DFT results

* elementary step *SiH → *H + *Si on Cu(111): optB88-vdW//rev-vdW-DF2 (remark: the same calculation in rev-vdW-DF2 missed its lab check) Ea from the adsorbed reactant 0.49 eV
* a parallel bilayer of SnSe2 in AbC BcA stacking, sites lettered from the bottom, anions in capitals: r2SCAN+rVV10 distance from the top atomic plane of the lower layer to the bottom atomic plane of the upper layer 3.231 Å, frequency of the shearing vibration between rigid layers 12.5 cm⁻¹, wavenumber of the rigid-layer breathing mode 25.3 cm⁻¹
* the gas-phase reaction Hf(NHtBu)4 → Hf(NHtBu)3 + NHtBu: ωB97M-V//PBE0-D3(BJ) (remark: not checked against measurements) BDE at 298 K 423.7 kJ mol⁻¹, Gibbs free energy of reaction at 298 K and 1 bar 363 kJ mol⁻¹, Gibbs free energy of reaction at 500 K and 1 bar 319 kJ mol⁻¹, Gibbs free energy of reaction at 700 K and 1 bar 275 kJ mol⁻¹
* cubic tantalum carbide [Fm-3m], random distribution of tantalum vacancies, 24% of Ta sites, equivalent to 12.0 per 100 total lattice sites: r2SCAN on PBEsol geometries (remark: some light atoms bonded to each other) rough proportion of the projected density of states (PDOS) at the Fermi energy due to tantalum 61 %, rough proportion of the projected density of states (PDOS) at the Fermi energy due to carbon 39 %
* a-In–Ga–Zn–O with cation ratio In:Ga:Zn = 1:1:4, Zn atom (bonded to 4 O; 3.85 Å from the defect) at interstitial H (charge -1; as H on metal; nearest metals In at 1.8 Å, Ga at 2.4 Å, Zn at 2.6 Å, Zn at 2.7 Å and Ga at 3.3 Å): r2SCAN (remark: such values missed their lab check; a learned potential made the glass; usually not the lowest form at this charge) electric quadrupole interaction constant C_Q(⁶⁷Zn) -20.5 MHz, quadrupolar asymmetry parameter ηQ 0.53
* isolated neutral Kr–Au atom pair, lowest-energy state found, classical scattering from the repulsive branch, as a function of c.m. collision energy: scalar-relativistic r2SCAN (remark: not checked against measurements) transport cross-section σtr at E = 100 eV 5.10 Å², transport cross-section σtr at E = 300 eV 3.32 Å², transport cross-section σtr at E = 1000 eV 1.91 Å², transport cross-section σtr at E = 3000 eV 1.05 Å²
* orthorhombic nickel monosilicide [Pnma], isolated [010] wire in vacuum, 1.65 nm in diameter,, 60-atom Ni30Si30 repeat unit, axial transport at 300 K: r2SCAN (remark: not checked against measurements; partly reconstructed from the ideal cut) ballistic electrical conductance for a chemical potential shift of -0.2 eV 16.1 G₀, ballistic electrical conductance for a chemical potential shift of -0.1 eV 16.1 G₀, ballistic electrical conductance for a chemical potential shift of +0.1 eV 14.4 G₀, ballistic electrical conductance for a chemical potential shift of +0.2 eV 12.5 G₀
* amorphous indium zinc oxide with an atomic In:Zn ratio of 1:3, In atom (bonded to 6 O; 3.83 Å from the defect) at an O vacancy holding two H (charge +2; as one H on metal and a hydroxyl; the missing O was bonded to 2 In and 2 Zn; nearest metals Zn at 1.8 Å, Zn at 2.3 Å, In at 2.5 Å, In at 2.6 Å and Zn at 2.8 Å): LAK on r2SCAN geometries (remark: such values missed their lab check, which had only other elements; a learned potential made the glass) ¹¹⁵In quadrupolar coupling constant C_Q -80 MHz
* intermediate in the aqueous cleavage of the Si-N bond of Si(OH)3-N(SiH3)2 (a cluster model of silicon nitride) by water (helped by NH4⁺), 3 further explicit waters, etchant at 1 mol/L, associative path; at this point: adduct: ωB97M-V/SMD//B3LYP-D4 WBI of the Si–N bond to the leaving group 0.41, IAO net charge q(Si) of the central atom 1.85 e, IAO partial charge of the leaving nitrogen atom -1.09 e
* isolated neutral F–Co atom pair, zero of energy at infinitely separated atoms, lowest electronic state obtained: scalar-relativistic ωB97M-V (remark: not checked against measurements) interaction energy at a separation of 1.5 Å -3.054 eV
* SiCl4/InAs(110), clean surface, molecularly adsorbed at 0.64 per nm²: rev-vdW-DF2//r2SCAN+rVV10 (remark: the same calculation in r2SCAN+rVV10 missed its lab check; at best metastable, as a reacted form is lower in r2SCAN+rVV10) adsorption energy E_ads (negative = exothermic) -0.39 eV
* low quartz (silica), F in an interstitial position next to H in an interstitial position, charge 0, C1 symmetry, local vibrational mode: the 2nd highest of 3, a bend or wag of H across its bond to O, in a phonon gap: r2SCAN (remark: its lab check passed, but had no case like this; less sure, as it changed much in a smaller cell) harmonic frequency 1015 cm⁻¹